Simulation summary

compound; space group; method; calculated band gap [eV]
Mn₁₅CuSe₁₅At; No. 8; HSE; 2.5
CsAsO₃; No. 14; DD-r2SCANH with spin-orbit coupling; 7.9